First-principles data

Crystal & Symmetry & Case & Method & Remark & V/N [A^3/atom] \\
\hline
Pd$_5$Ba$_6$O$_{15}$ & R32, no. 155 & - & vdW-DF2 & - & 16.7 \\
RhBaSi & P2$_1$3, no. 198 & under biaxial strain of -2% in the (110) plane & CHGNet 0.3.0 (machine-learned potential) & - & 24.5 \\
Fe$_4$Co$_4$Mn & I4/mmm, no. 139 & - & DFT-HSE06 & doubtful & 12.8 \\
Ga6NP5 & P3m1 & +1% biaxial strain in the (0001) plane & DFT-PBEsol & - & 18.9 \\